formula & symmetry & case & functional & remark & result \\
\hline
Pb2SnZnTe4 & Pm & - & WC & doubtful: it includes the strain energy of another functional's geometry & ΔE_f -0.2 eV atom⁻¹ \\
Fe2CrMn & Fm-3m & - & MACE-MPA-0 (machine-learned potential) & - & polycrystalline longitudinal sound velocity 5.247 km s⁻¹; isotropic aggregate V_S 3.140 km s⁻¹; Debye temperature from elastic constants 460.9 K \\
AgPt7 & R-3m & at 5 GPa & r²SCAN & - & average DOS within approximately ±0.2 eV of the Fermi level 1.452 states/eV per atom \\
Rb2LiHoF6 & Fm-3m & - & CAM-B3LYP & - & calculated E_g 11.3 eV \\